Computed values

A neutral Ta vacancy (site 2 of 2) in TiAlTa2C4 in P2/m (32-atom cell, from the pure elements) was studied in PET-OMAD-S (machine-learned potential), where its formation enthalpy equals 7.04 eV.
Neutral V$_\text{Ba}$ in Ba$_2$PdAu$_6$Si in R-3m, no. 166 (30-atom simulation cell, with respect to the elemental phases) was studied in WC (remark: doubtful: it includes the strain energy of another functional's geometry), where its formation enthalpy equals 4.22 eV.
A neutral Ir-on-Ta antisite in TaIr5 in Cmmm (36-atom cell, Ta-rich) was studied in r2SCAN, where its formation enthalpy equals 3.79 eV.
Neutral antisite In on the Al sublattice (In_Al) (site 1 of 3) in indium gallium aluminum nitride (InGaAl3N5) in Imm2 (50-atom supercell, referenced to the pure elements) was studied in r2SCAN+D3(BJ)-ATM, where its formation enthalpy equals 3.30 eV.